Q: What does rev-vdW-DF2 give for RhI3* dissociation to RhI2* + I* at the (111) surface of rhodium?
A: The Rh-I bond length in the transition state (breaking bond) is 3.08 Å, the rigid-slab imaginary frequency at the first-order saddle point, given as a positive number is 33 cm^-1, the Q_ads^TS (Bader, net) is -0.10 e and the change in forward activation energy on including zero-point energy is -0.01 eV.